DFT results

* tetragonal Y₂CoNiC (P4/mmm): DFT (r2SCAN) field gradient Vzz (Y) -16.7 ×10²¹ V/m², field gradient's asymmetry (Y) 0.12, field gradient Vzz (Co) -8.75 ×10²¹ V/m², field gradient's asymmetry (Co) 0.00, quadrupole coupling size (Co) 88.9 MHz, highest NQR line (Co) 19.0 MHz
* monoclinic Li₃Sc₂HfS₆ (C2/m): DFT (r2SCAN) field gradient Vzz (Sc) -0.41 ×10²¹ V/m², field gradient's asymmetry (Sc) 0.08, quadrupole coupling size (Sc) 2.18 MHz, highest NQR line (Sc) 0.466 MHz, field gradient Vzz (Hf) -2.84 ×10²¹ V/m², field gradient's asymmetry (Hf) 0.02
* C16H9ClO4 (P-1): r2SCAN+rVV10 field gradient Vzz (Cl) 34.2 ×10²¹ V/m², field gradient's asymmetry (Cl) 0.12, quadrupole coupling size (Cl) 67.6 MHz, highest NQR line (Cl) 33.9 MHz
* VWMo3 (Cmcm): DFT (r2SCAN) field gradient Vzz (V) -0.16 ×10²¹ V/m², field gradient's asymmetry (V) 0.03, quadrupole coupling size (V) 0.204 MHz, highest NQR line (V) 0.044 MHz, field gradient Vzz (W) 2.25 ×10²¹ V/m², field gradient's asymmetry (W) 0.17